Relaxed structures from a DFT study of interstitial O near the interface of amorphous ZrO2 on amorphous Al2O3

They can include metastable forms and reference structures, such as a clean host or a free molecule. Learned potentials proposed many of the starting structures, and made any amorphous part.

A periodic cell (Al52O159Zr40), relaxed in r2SCAN:
251
Lattice="11 0 0 0 11 0 0 0 23.5601" pbc="T T T"
O 0.719 4.506 0.14
Al 3.29 7.142 0.075
Zr 0.007 6.542 0.168
Zr 4.682 2.261 0.434
Zr 1.128 9.427 0.364
O 9.606 3.078 0.508
O 7.03 7.201 0.545
O 3.732 5.422 0.55
O 2.358 0.12 0.688
Zr 8.137 1.762 0.813
O 10.075 8.252 1.069
Zr 8.002 8.871 1.101
Zr 4.462 9.996 1.064
O 1.676 7.568 1.246
O 8.609 10.889 1.345
O 4.37 7.793 1.421
O 0.916 1.949 1.604
O 7.455 4.957 1.6
O 6.308 9.82 1.785
Zr 5.37 5.807 1.873
O 4.387 1.086 2.006
O 5.026 3.679 1.999
Zr 0.025 3.772 2.145
O 10.23 5.83 2.11
O 0.79 9.778 2.422
O 6.989 1.604 2.569
Zr 2.096 0.59 2.783
O 3.383 9.885 2.789
O 1.631 4.305 3.071
Zr 10.664 8.054 3.067
O 8.491 8.941 3.135
Zr 2.986 7.941 3.27
Zr 8.313 5.321 3.396
O 3.953 6.152 3.373
O 6.669 6.693 3.376
Zr 7.404 10.773 3.485
Zr 5.203 2.388 3.588
O 9.511 3.575 3.568
O 1.268 7.044 3.893
O 3.315 1.599 4.127
O 9.09 0.713 4.182
O 6.958 3.904 4.218
O 9.401 6.949 4.396
O 0.979 0.765 4.481
O 6.049 9.541 4.475
Zr 2.666 5.004 4.601
O 4.415 3.917 4.687
Zr 7.468 7.931 4.887
Zr 8.373 2.485 5.015
O 10.916 8.954 4.98
O 6.515 1.393 5.105
O 3.429 8.354 5.198
Zr 10.421 10.829 5.528
O 1.828 3.408 5.653
O 7.529 5.966 5.71
O 8.471 9.669 5.651
Zr 2.356 1.417 5.983
Zr 5.83 4.748 5.983
Zr 10.89 7.147 6.084
O 1.595 5.929 6.162
Zr 4.778 9.443 6.163
O 4.17 0.415 6.293
O 10.039 1.954 6.279
O 10.19 5.163 6.293
O 4.162 5.898 6.459
O 7.71 3.442 6.711
O 6.511 8.302 6.678
O 1.321 10.86 6.781
O 4.867 3.249 7.184
Zr 0.745 4.132 7.216
Zr 5.767 1.418 7.448
Zr 8.493 5.232 7.544
O 1.1 8.093 7.462
O 7.795 0.807 7.649
O 9.378 7.322 7.649
Zr 7.824 9.694 7.586
O 9.942 10.458 7.586
Zr 2.882 6.913 7.672
O 1.575 2.328 7.918
O 5.834 10.358 7.937
O 6.43 5.295 7.976
O 3.762 8.752 7.985
Zr 9.566 1.617 8.26
O 10.012 3.738 8.433
O 1.542 5.466 8.547
Zr 0.766 9.877 8.461
O 4.001 1.02 8.886
Zr 5.093 4.228 9.027
O 6.187 2.431 9.225
O 4.098 6.075 9.427
O 0.019 0.75 9.53
O 8.411 9.294 9.502
O 8.603 5.592 9.575
Zr 4.325 10.063 9.552
Zr 2.255 1.786 9.788
O 3.215 3.657 9.776
O 2.208 10.443 9.835
Zr 9.484 7.454 9.916
O 8.938 2.176 10.131
O 0.072 8.725 10.056
O 5.802 8.512 10.166
O 2.299 7.426 10.307
Zr 2.123 5.351 10.498
O 0.827 3.716 10.643
Zr 9.61 4.06 10.626
O 5.851 10.973 10.689
Zr 5.637 1.91 11.12
O 5.602 4.067 11.07
O 10.671 6.074 11.094
Zr 4.493 7.285 11.086
Zr 7.299 9.627 11.197
Zr 10.195 0.855 11.473
O 3.717 1.613 11.457
O 3.697 9.138 11.467
O 8.474 7.856 11.606
Zr 1.577 8.965 11.585
O 1.299 1.442 11.766
O 8.225 0.352 11.946
O 8.254 4.471 12.148
O 3.265 5.917 12.202
O 6.188 6.578 12.212
O 10.185 2.737 12.278
Al 6.532 4.846 12.285
O 10.95 10.11 12.308
Al 0.895 3.179 12.372
Al 2.75 1.227 12.918
Al 10.791 6.291 12.872
O 6.48 2.123 12.95
O 1.15 7.467 13.028
Al 7.571 7.358 13.127
O 0.703 4.794 13.207
O 6.98 9.11 13.172
O 2.12 10.473 13.403
Al 8.12 1.349 13.528
O 2.233 2.904 13.548
O 9.125 6.324 13.691
O 4.258 0.643 13.824
Al 2.763 6.592 13.804
O 9.825 0.751 13.863
O 6.63 4.634 14.048
Al 8.418 4.564 14.141
O 3.568 8.191 14.131
Al 0.326 10.679 14.068
Al 5.628 1.535 14.414
Al 3.59 10.014 14.426
O 8.652 2.832 14.465
O 7.035 0.471 14.726
O 4.393 5.871 14.657
Al 1.536 4.087 14.841
Al 6.861 9.701 14.843
O 6.784 7.32 14.906
O 0.86 1.199 15.083
Al 10.228 2.126 15.095
O 1.961 5.83 15.249
Al 4.919 7.539 15.18
Al 5.407 4.622 15.304
O 5.189 9.492 15.437
O 10.818 9.64 15.403
O 10.837 3.836 15.485
O 5.217 2.827 15.56
O 8.23 9.177 15.829
O 3.055 10.783 15.948
O 8.432 5.21 15.966
Al 8.201 7.31 16.089
Al 2.193 1.331 16.225
O 2.391 3.189 16.167
O 9.976 7.08 16.391
O 9.635 1.217 16.5
Al 9.325 10.415 16.544
Al 10.247 5.189 16.608
Al 0.053 8.453 16.691
O 4.303 7.356 16.843
Al 2.275 6.255 16.987
O 5.848 4.889 17.058
Al 4.334 10.303 17.172
Al 5.491 2.409 17.328
O 1.626 7.92 17.336
O 5.29 0.734 17.417
O 7.239 2.843 17.523
Al 7.636 4.648 17.492
O 0.721 5.505 17.535
Al 8.498 1.648 17.74
O 7.34 7.159 17.668
O 10.336 9.686 17.823
O 8.015 10.968 17.806
O 2.496 1.545 17.929
Al 2.525 3.385 17.959
Al 5.595 7.619 17.996
O 9.582 4.365 18.103
O 3.189 5.169 18.07
O 5.524 9.343 18.192
O 2.963 10.074 18.391
O 4.397 3.155 18.592
Al 4.896 4.969 18.634
Al 2.119 8.659 18.873
Al 6.879 10.223 18.886
O 1.155 3.544 19.132
Al 0.143 5.045 19.211
O 7.599 5.103 19.23
O 9.108 2.048 19.316
Al 2.647 0.509 19.439
O 5.29 6.577 19.357
Al 7.99 6.939 19.443
Al 10.674 10.376 19.43
O 0.809 0.666 19.664
O 9.719 6.848 19.662
O 7.636 8.825 19.695
Al 8.803 3.834 19.763
O 0.668 8.984 19.841
O 6.658 0.422 20.243
O 1.108 6.239 20.167
O 3.035 7.918 20.156
Al 0.95 2.309 20.388
O 5.328 4.421 20.449
O 2.706 1.993 20.488
Al 3.947 3.201 20.582
Al 10.99 7.551 20.603
O 9.415 10.77 20.584
Al 8.212 1.282 20.692
O 10.244 4.226 20.732
O 3.707 10.643 20.758
O 7.819 3.046 21.044
Al 2.677 6.313 20.998
Al 5.679 6.064 21.179
O 7.236 6.917 21.164
O 2.967 4.532 21.335
Al 5.245 0.283 21.439
Al 7.175 8.645 21.385
Al 3.923 8.891 21.375
O 5.051 2.215 21.591
O 5.621 9.364 21.671
Al 6.359 3.459 21.831
O 4.301 6.951 21.935
O 0.434 2.429 22.113
O 0.025 8.065 22.313
Al 9.329 10.557 22.312
O 0.843 10.905 22.345
O 8.33 0.972 22.461
Al 10.33 3.841 22.551
O 6.338 5.057 22.605
O 8.303 9.196 22.605
O 1.934 6.358 22.653
O 9.384 5.489 22.942
O 3.108 8.929 23.037
Al 2.484 4.564 23.107
O 5.089 0.346 23.227
Al 1.425 1.552 23.425
O 2.809 2.788 23.4
O 10.728 10.923 23.362
O 6.597 2.711 23.495
Al 7.715 5.677 23.525

A periodic cell (Al52O159Zr40, charge +1, net moment 1 μB), relaxed in r2SCAN:
251
Lattice="11 0 0 0 11 0 0 0 23.5601" pbc="T T T"
O 0.706 4.455 0.15
Zr 0.011 6.501 0.172
Al 3.226 7.064 0.194
Zr 1.104 9.414 0.387
Zr 4.609 2.214 0.472
O 7.121 7.21 0.478
O 2.323 0.079 0.585
O 9.582 3.046 0.563
O 3.72 5.342 0.57
Zr 8.08 1.757 0.847
O 10.096 8.233 1.056
Zr 8.036 8.873 1.081
Zr 4.479 9.932 1.111
O 1.661 7.486 1.282
O 8.594 10.901 1.372
O 4.376 7.701 1.479
O 7.418 4.929 1.595
O 0.871 1.898 1.659
O 6.311 9.754 1.803
Zr 5.34 5.729 1.924
O 4.303 1.017 2.022
O 4.984 3.606 2.027
O 10.205 5.806 2.1
Zr 0.009 3.749 2.185
O 0.756 9.762 2.39
O 6.915 1.544 2.581
Zr 2.074 0.553 2.781
O 3.328 9.816 2.769
O 1.618 4.289 3.084
Zr 10.637 8.017 3.07
O 8.505 8.911 3.126
Zr 2.981 7.878 3.325
Zr 8.287 5.3 3.406
O 3.942 6.083 3.42
O 6.651 6.671 3.367
Zr 7.417 10.734 3.506
Zr 5.17 2.32 3.627
O 9.496 3.571 3.597
O 1.241 7.029 3.928
O 3.28 1.56 4.134
O 9.08 0.724 4.175
O 6.936 3.882 4.217
O 9.381 6.917 4.394
O 0.969 0.722 4.473
O 6.025 9.509 4.467
Zr 2.653 4.943 4.645
O 4.397 3.852 4.72
Zr 7.45 7.907 4.884
Zr 8.356 2.476 5.04
O 10.88 8.937 4.971
O 6.501 1.378 5.136
O 3.419 8.316 5.23
Zr 10.398 10.817 5.521
O 8.427 9.689 5.617
O 1.786 3.366 5.663
O 7.507 5.945 5.699
Zr 2.337 1.383 5.998
Zr 5.811 4.722 5.994
Zr 10.883 7.129 6.082
O 1.579 5.896 6.176
Zr 4.776 9.426 6.178
O 4.16 0.394 6.286
O 10.024 1.94 6.288
O 10.172 5.156 6.305
O 4.137 5.86 6.459
O 7.688 3.434 6.724
O 6.509 8.282 6.676
O 1.299 10.836 6.775
O 4.847 3.233 7.202
Zr 0.719 4.115 7.236
Zr 5.754 1.405 7.455
Zr 8.473 5.233 7.549
O 1.085 8.076 7.459
O 9.347 7.33 7.638
Zr 7.818 9.679 7.582
O 9.921 10.435 7.57
O 7.782 0.794 7.663
Zr 2.867 6.899 7.676
O 1.55 2.307 7.928
O 5.825 10.34 7.93
O 6.409 5.287 7.977
O 3.756 8.736 7.99
Zr 9.544 1.608 8.269
O 9.984 3.732 8.435
Zr 0.741 9.863 8.461
O 1.528 5.454 8.556
O 3.983 1.005 8.863
Zr 5.075 4.216 9.036
O 6.177 2.424 9.231
O 4.084 6.064 9.425
O 10.982 0.724 9.53
O 8.401 9.302 9.503
O 8.586 5.595 9.577
Zr 4.313 10.056 9.551
Zr 2.256 1.778 9.783
O 3.197 3.65 9.797
O 2.191 10.435 9.828
Zr 9.462 7.459 9.918
O 8.925 2.181 10.142
O 0.056 8.72 10.056
O 5.8 8.512 10.162
O 2.285 7.426 10.29
Zr 2.104 5.359 10.507
O 0.792 3.733 10.635
Zr 9.595 4.068 10.629
O 5.845 10.973 10.67
Zr 5.654 1.906 11.128
O 5.596 4.065 11.076
O 10.649 6.09 11.093
Zr 4.492 7.281 11.071
Zr 7.288 9.634 11.196
O 3.733 1.58 11.444
Zr 10.176 0.862 11.472
O 3.69 9.132 11.458
O 8.461 7.868 11.612
Zr 1.573 8.977 11.567
O 1.295 1.453 11.745
O 8.203 0.366 11.95
O 8.248 4.483 12.161
O 3.26 5.946 12.208
O 6.178 6.584 12.213
O 10.177 2.738 12.292
Al 6.522 4.852 12.289
O 10.945 10.123 12.302
Al 0.883 3.188 12.354
Al 2.744 1.245 12.896
Al 10.777 6.319 12.866
O 6.476 2.143 12.963
O 1.141 7.493 13.016
Al 7.553 7.373 13.129
O 0.696 4.82 13.187
O 6.955 9.123 13.175
O 2.121 10.49 13.402
Al 8.111 1.361 13.535
O 2.244 2.942 13.5
O 9.116 6.346 13.7
Al 2.754 6.648 13.791
O 4.228 0.688 13.865
O 9.8 0.743 13.877
Al 0.322 10.691 14.049
Al 8.411 4.58 14.135
O 6.623 4.656 14.056
O 3.563 8.23 14.15
Al 5.623 1.561 14.421
Al 3.578 10.043 14.448
O 8.649 2.85 14.471
O 7.023 0.492 14.739
O 4.383 5.906 14.677
Al 1.539 4.157 14.786
Al 6.853 9.721 14.845
O 6.774 7.34 14.919
O 0.865 1.246 15.004
Al 10.228 2.149 15.077
O 1.942 5.909 15.231
Al 4.915 7.57 15.189
Al 5.394 4.647 15.302
O 10.843 9.673 15.417
O 10.855 3.862 15.475
O 5.187 9.521 15.468
O 5.217 2.852 15.565
O 8.236 9.194 15.811
O 8.442 5.23 15.971
O 3.041 10.805 15.983
Al 2.223 1.413 16.089
O 2.452 3.276 16.071
Al 8.209 7.331 16.077
O 9.985 7.109 16.392
O 9.649 1.233 16.494
Al 9.339 10.43 16.511
Al 10.263 5.218 16.584
Al 0.071 8.476 16.702
O 4.289 7.395 16.86
Al 2.318 6.347 16.963
O 5.846 4.902 17.065
Al 4.336 10.346 17.207
Al 5.491 2.445 17.322
O 5.276 0.776 17.44
O 1.651 7.999 17.396
O 7.242 2.867 17.512
Al 7.635 4.669 17.484
O 0.748 5.575 17.495
Al 8.487 1.653 17.718
O 7.35 7.171 17.671
O 2.35 1.652 17.793
O 10.303 9.678 17.822
O 8.013 10.974 17.796
Al 2.497 3.486 17.865
O 3.2 5.223 18.031
Al 5.601 7.632 18.006
O 9.627 4.4 18.114
O 5.519 9.361 18.241
O 2.97 10.188 18.505
O 4.341 3.168 18.567
Al 4.881 4.98 18.623
Al 6.918 10.211 18.903
Al 2.143 8.725 18.953
O 1.192 3.642 19.087
Al 2.293 0.666 19.219
Al 0.142 5.141 19.155
O 7.628 5.106 19.233
O 9.068 2.057 19.301
O 5.299 6.573 19.361
Al 8.041 6.939 19.425
Al 10.575 10.402 19.409
O 0.551 0.846 19.548
O 9.784 6.785 19.663
O 7.728 8.827 19.687
Al 8.814 3.821 19.756
O 0.649 9.063 19.871
O 1.141 6.261 20.165
O 3.044 7.941 20.229
O 6.702 0.4 20.279
O 2.582 2.039 20.367
Al 0.711 2.495 20.364
O 5.333 4.384 20.427
Al 3.939 3.173 20.53
Al 0.028 7.574 20.611
O 9.399 10.79 20.625
Al 8.248 1.281 20.721
O 10.341 4.043 20.713
Al 2.694 6.273 21.02
O 3.842 10.491 21.001
O 2.538 10.971 21.041
O 7.829 3.048 21.062
Al 5.752 6.024 21.15
O 7.29 6.92 21.135
O 2.967 4.481 21.333
Al 7.307 8.646 21.397
O 5.01 2.144 21.546
Al 4.06 8.653 21.524
Al 5.42 0.269 21.561
O 5.713 9.328 21.669
Al 6.338 3.419 21.831
O 4.354 6.868 21.937
O 0.398 2.34 22.137
O 0.074 8.027 22.32
Al 9.473 10.638 22.386
O 8.378 1.003 22.501
Al 10.313 3.776 22.609
O 6.381 5.032 22.567
O 8.409 9.254 22.611
O 1.95 6.298 22.669
O 9.396 5.422 22.909
Al 2.47 4.488 23.112
O 3.152 8.837 23.106
O 0.031 10.916 23.108
O 5.175 0.311 23.304
O 2.746 2.71 23.405
Al 1.259 1.455 23.484
O 6.524 2.675 23.486
Al 7.73 5.644 23.526

A periodic cell (Al52O159Zr40, charge +1, net moment 1 μB), relaxed in r2SCAN:
251
Lattice="11 0 0 0 11 0 0 0 23.5601" pbc="T T T"
O 0.702 4.511 0.141
Al 3.29 7.162 0.102
Zr 0.026 6.553 0.198
Zr 4.623 2.242 0.383
Zr 1.112 9.466 0.366
O 3.766 5.443 0.544
O 7.084 7.239 0.536
O 2.345 0.119 0.606
O 9.563 3.139 0.557
Zr 8.113 1.8 0.815
O 8.834 10.905 0.945
Zr 8.015 8.94 1.048
O 10.078 8.276 1.06
Zr 4.492 10.006 1.08
O 1.691 7.552 1.271
O 4.398 7.815 1.427
O 0.844 1.916 1.578
O 7.423 4.964 1.583
O 6.373 9.928 1.789
Zr 5.359 5.805 1.889
O 4.375 1.068 1.967
O 5.013 3.652 1.971
O 10.19 5.831 2.11
Zr 0.029 3.755 2.152
O 0.764 9.809 2.394
O 7.011 1.533 2.57
Zr 2.072 0.608 2.74
O 3.346 9.882 2.756
O 1.635 4.314 3.063
Zr 10.607 8.101 3.067
O 8.494 9.016 3.107
Zr 2.949 7.943 3.28
Zr 8.318 5.324 3.367
O 3.924 6.155 3.369
O 6.657 6.688 3.38
Zr 5.205 2.376 3.545
O 9.517 3.591 3.581
Zr 7.339 10.746 3.648
O 1.203 7.095 3.924
O 9.089 0.734 4.147
O 3.317 1.587 4.094
O 6.949 3.884 4.191
O 9.363 6.967 4.383
O 0.98 0.763 4.457
O 5.97 9.465 4.476
Zr 2.682 4.973 4.61
O 4.422 3.89 4.676
Zr 7.443 7.899 4.893
Zr 8.372 2.493 4.997
O 10.845 8.977 4.988
O 6.519 1.345 5.095
O 3.382 8.343 5.214
Zr 10.403 10.861 5.509
O 1.82 3.385 5.643
O 8.363 9.754 5.599
O 7.516 5.947 5.704
Zr 2.361 1.4 5.962
Zr 5.833 4.713 5.984
Zr 10.906 7.139 6.048
O 1.598 5.905 6.151
Zr 4.746 9.408 6.194
O 4.167 0.389 6.283
O 10.023 1.953 6.278
O 10.187 5.17 6.288
O 4.16 5.873 6.45
O 7.697 3.437 6.694
O 6.51 8.278 6.686
O 1.309 10.86 6.767
O 4.859 3.227 7.189
Zr 0.734 4.115 7.209
O 1.09 8.076 7.447
Zr 5.745 1.394 7.471
Zr 8.489 5.236 7.539
O 9.348 7.335 7.629
Zr 7.812 9.684 7.584
O 9.922 10.445 7.558
O 7.773 0.799 7.679
Zr 2.873 6.886 7.664
O 1.57 2.317 7.913
O 5.822 10.33 7.946
O 6.425 5.274 7.978
O 3.75 8.724 8.003
Zr 9.545 1.613 8.264
O 9.999 3.731 8.425
Zr 0.749 9.868 8.441
O 1.538 5.446 8.541
O 3.988 0.995 8.872
Zr 5.089 4.212 9.036
O 6.169 2.414 9.242
O 4.09 6.059 9.43
O 10.997 0.732 9.524
O 8.406 9.301 9.505
O 8.602 5.588 9.572
Zr 4.315 10.048 9.566
Zr 2.252 1.774 9.778
O 3.206 3.642 9.783
O 2.193 10.426 9.828
Zr 9.474 7.454 9.905
O 0.065 8.721 10.047
O 8.934 2.178 10.14
O 5.799 8.501 10.182
O 2.284 7.408 10.311
Zr 2.113 5.34 10.498
O 0.808 3.713 10.643
Zr 9.599 4.06 10.632
O 5.845 10.965 10.693
Zr 5.641 1.9 11.144
O 5.596 4.056 11.085
O 10.659 6.074 11.097
Zr 4.489 7.268 11.086
Zr 7.299 9.625 11.2
O 3.718 1.593 11.449
Zr 10.194 0.848 11.472
O 3.684 9.122 11.47
O 8.464 7.847 11.597
Zr 1.568 8.958 11.57
O 1.3 1.436 11.763
O 8.225 0.353 11.958
O 8.245 4.467 12.171
O 3.261 5.912 12.211
O 6.178 6.567 12.234
O 10.183 2.724 12.296
Al 6.517 4.833 12.309
O 10.952 10.107 12.318
Al 0.893 3.172 12.368
Al 2.752 1.219 12.915
Al 10.784 6.29 12.872
O 6.486 2.121 12.975
O 1.145 7.465 13.034
Al 7.572 7.354 13.12
O 0.701 4.791 13.205
O 6.999 9.109 13.183
O 2.126 10.469 13.429
Al 8.125 1.337 13.545
O 2.241 2.906 13.543
O 9.118 6.325 13.705
O 4.273 0.639 13.814
Al 2.745 6.6 13.797
O 9.82 0.733 13.898
O 6.616 4.605 14.076
Al 8.408 4.551 14.149
O 3.573 8.184 14.149
Al 0.329 10.671 14.077
Al 5.64 1.518 14.429
Al 3.604 10.02 14.438
O 8.654 2.822 14.489
O 4.394 5.836 14.683
O 7.04 0.458 14.751
Al 1.538 4.095 14.826
O 6.786 7.339 14.914
Al 6.867 9.684 14.857
O 0.882 1.206 15.069
Al 10.245 2.128 15.085
O 1.957 5.834 15.247
Al 4.916 7.512 15.182
Al 5.392 4.571 15.331
O 10.824 9.66 15.443
O 10.845 3.839 15.485
O 5.189 9.495 15.462
O 5.26 2.759 15.65
O 8.224 9.205 15.891
O 8.426 5.198 15.979
O 3.119 10.855 15.966
Al 8.204 7.327 16.085
Al 2.194 1.358 16.224
O 2.397 3.197 16.171
O 9.972 7.071 16.401
O 9.731 1.255 16.544
Al 10.246 5.184 16.601
Al 9.343 10.451 16.583
Al 0.035 8.452 16.714
O 4.282 7.32 16.844
Al 2.294 6.263 16.976
O 5.829 4.818 17.1
Al 4.345 10.319 17.198
Al 5.557 2.393 17.435
O 1.604 7.902 17.351
Al 7.623 4.699 17.517
O 0.735 5.473 17.53
O 5.367 0.7 17.616
O 7.322 7.139 17.643
O 7.314 2.859 17.701
Al 8.672 1.74 17.821
O 8.092 0.087 17.873
O 10.313 9.66 17.865
O 2.454 1.565 17.96
Al 2.474 3.414 17.956
Al 5.584 7.614 17.984
O 9.581 4.352 18.115
O 3.17 5.159 18.084
O 5.503 9.327 18.187
O 2.915 10.06 18.369
O 4.338 3.128 18.663
Al 4.869 4.982 18.655
Al 6.825 10.327 18.805
Al 2.094 8.635 18.885
O 1.134 3.494 19.166
Al 0.159 5.064 19.206
O 7.612 5.196 19.245
O 5.268 6.591 19.345
Al 2.499 0.474 19.379
O 9.423 2.072 19.424
Al 8.019 7.029 19.415
Al 10.584 10.31 19.507
O 9.749 6.844 19.646
O 7.671 8.912 19.586
O 0.725 0.64 19.684
Al 8.763 3.92 19.763
O 0.669 8.976 19.885
Al 0.279 2.327 20.232
O 1.122 6.221 20.182
O 3.032 7.907 20.154
O 6.678 0.432 20.253
O 5.317 4.462 20.436
O 2.599 1.945 20.64
Al 3.958 3.248 20.564
Al 0 7.529 20.638
Al 8.257 1.245 20.695
O 10.239 4.189 20.721
O 3.674 10.655 20.678
O 9.408 10.778 20.706
O 7.701 2.997 20.824
Al 2.697 6.301 21.014
Al 5.739 6.115 21.147
O 7.248 7.042 21.107
O 2.963 4.513 21.347
Al 7.238 8.782 21.296
Al 5.253 0.286 21.41
Al 3.947 8.827 21.382
O 5.021 2.227 21.546
O 5.615 9.399 21.562
O 2.684 1.2 21.834
Al 6.362 3.461 21.792
O 4.329 6.96 21.924
O 0.288 2.399 22.06
O 0.053 8.028 22.332
O 8.421 1.188 22.437
O 6.448 5.082 22.512
Al 10.316 3.858 22.598
O 8.303 9.299 22.569
Al 9.393 10.723 22.587
O 1.96 6.353 22.667
O 9.402 5.502 22.917
O 3.111 8.933 23.022
O 0.11 10.935 22.994
Al 2.478 4.583 23.134
O 5.105 0.326 23.192
Al 1.273 1.467 23.341
O 6.557 2.724 23.456
O 2.737 2.85 23.513
Al 7.744 5.708 23.527
